Calculated properties

strontium scandium indium oxide (Sr₂ScIn₃O₈) (Cm)
functional: GGA-PBEsol
shear modulus (Hill average): 66.29 GPa
Young's modulus (Hill average): 172.3 GPa
highest zone-centre vibration of the computed cell: 626.3 cm⁻¹
energy of mixing from SrSc2O4 and SrIn2O4 in the Cmcm structure: 10.09 meV/atom
Poisson's ratio (Hill average): 0.299
longitudinal speed of sound in a polycrystal: 6.074 km/s

KBaBO3 (C2/m)
functional: SevenNet-0 (machine-learned potential)
shear modulus (Hill average): 21.76 GPa
Young's modulus (Hill average): 57.94 GPa
Poisson's ratio (Hill average): 0.331
longitudinal speed of sound in a polycrystal: 4.613 km/s
transverse speed of sound in a polycrystal: 2.317 km/s
elastic Debye temperature: 306.6 K

CuLi₂S₃SeV (Cm)
functional: GGA-PBEsol
shear modulus (Hill average): 8.34 GPa
Young's modulus (Hill average): 21.63 GPa
highest zone-centre vibration of the computed cell: 493.7 cm⁻¹
energy of mixing from Cu3VS3Se and Li3VS3Se in the R3m structure: -4.264 meV/atom
Poisson's ratio (Hill average): 0.297
longitudinal speed of sound in a polycrystal: 3.287 km/s

W5MoAl2 (P-4m2)
functional: PET-OMAD-S (machine-learned potential)
shear modulus (Hill average): 130.4 GPa
Young's modulus (Hill average): 332.2 GPa
elastic constant C11: 481.4 GPa
elastic constant C12: 125.0 GPa
elastic constant C13: 127.0 GPa
elastic constant C33: 479.1 GPa

CSi₅Sn₂ (Cmm2)
functional: GGA-PBEsol
shear modulus (Hill average): 44.41 GPa
Young's modulus (Hill average): 113.9 GPa
Poisson's ratio (Hill average): 0.282
Vickers hardness (empirical estimate): 6.705 GPa
longitudinal speed of sound in a polycrystal: 6.042 km/s
transverse speed of sound in a polycrystal: 3.328 km/s

intermetallic HfTiCu (P4/mmm)
functional: GGA-PBEsol
shear modulus (Hill average): 57.91 GPa
Young's modulus (Hill average): 151.6 GPa
elastic constant C11: 210.5 GPa
elastic constant C12: 79.05 GPa
elastic constant C13: 110.6 GPa
elastic constant C33: 170.7 GPa

intermetallic CoZn (Pm-3m)
functional: MACE-MPA-0 (machine-learned potential)
shear modulus (Hill average): 52.88 GPa
Young's modulus (Hill average): 142.7 GPa
elastic constant C11: 177.2 GPa
elastic constant C12: 147.9 GPa
elastic constant C44: 115.3 GPa
Poisson's ratio (Hill average): 0.349

ordered CdS₀.₈Te₀.₂ (R3m)
functional: DFT-LDA
shear modulus (Hill average): 15.48 GPa
Young's modulus (Hill average): 42.90 GPa
elastic constant C11: 87.29 GPa
elastic constant C12: 55.24 GPa
elastic constant C13: 45.97 GPa
elastic constant C33: 94.97 GPa

ordered Mg₀.₇₅Hg₀.₂₅O (C2/m)
functional: PET-MAD-S 1.6 (machine-learned potential)
shear modulus (Hill average): 60.83 GPa
Young's modulus (Hill average): 159.0 GPa
Poisson's ratio (Hill average): 0.307
longitudinal speed of sound in a polycrystal: 5.779 km/s
transverse speed of sound in a polycrystal: 3.051 km/s
elastic Debye temperature: 460.5 K

barium lithium gold oxide (Ba₂LiAuO₄) (P4/mmm)
functional: SevenNet-l3i5 (machine-learned potential)
shear modulus (Hill average): 35.72 GPa
Young's modulus (Hill average): 91.52 GPa
Poisson's ratio (Hill average): 0.281
longitudinal speed of sound in a polycrystal: 4.172 km/s
transverse speed of sound in a polycrystal: 2.302 km/s
elastic Debye temperature: 298.7 K

As₂GaGeRu₄Sr₂ (Amm2)
functional: PET-OMat-S (machine-learned potential)
shear modulus (Hill average): 51.07 GPa
Young's modulus (Hill average): 124.1 GPa
highest zone-centre vibration of the computed cell: 271.1 cm⁻¹
energy of mixing from SrRu2GeAs and SrRu2GaAs in the I4mm structure: -6.110 meV/atom
Poisson's ratio (Hill average): 0.215
longitudinal speed of sound in a polycrystal: 4.386 km/s

cesium telluride (CsTe) (Pbam)
functional: PET-OMAD-S (machine-learned potential)
shear modulus (Hill average): 8.98 GPa
Young's modulus (Hill average): 21.93 GPa
Poisson's ratio (Hill average): 0.221
longitudinal speed of sound in a polycrystal: 2.219 km/s
transverse speed of sound in a polycrystal: 1.328 km/s
elastic Debye temperature: 125.4 K

Ca4Co4BCSi2 (C2/m)
functional: PET-OMat-S (machine-learned potential)
shear modulus (Hill average): 31.81 GPa
Young's modulus (Hill average): 84.67 GPa
highest zone-centre vibration of the computed cell: 919.6 cm⁻¹
energy of mixing from Ca2Co2CSi and Ca2Co2BSi in the Immm structure: 0.902 meV/atom
Poisson's ratio (Hill average): 0.331
longitudinal speed of sound in a polycrystal: 5.810 km/s

CdCu₂GeSe₂Te₂ (C2)
functional: GGA-PBEsol
shear modulus (Hill average): 22.58 GPa
Young's modulus (Hill average): 60.08 GPa
Poisson's ratio (Hill average): 0.331
longitudinal speed of sound in a polycrystal: 3.862 km/s
transverse speed of sound in a polycrystal: 1.943 km/s
elastic Debye temperature: 221.3 K

zinc tin antimonide (Zn₄SnSb) (P4/mmm)
functional: GGA-PBEsol
shear modulus (Hill average): 23.40 GPa
Young's modulus (Hill average): 62.04 GPa
elastic constant C11: 93.72 GPa
elastic constant C12: 41.20 GPa
elastic constant C13: 43.12 GPa
elastic constant C33: 90.56 GPa

ordered Mg₀.₂Hg₀.₈S₀.₂Te₀.₈ (Imm2)
functional: N12
shear modulus (Hill average): 14.39 GPa
Young's modulus (Hill average): 38.51 GPa
Poisson's ratio (Hill average): 0.338
longitudinal speed of sound in a polycrystal: 2.899 km/s
transverse speed of sound in a polycrystal: 1.435 km/s
elastic Debye temperature: 150.2 K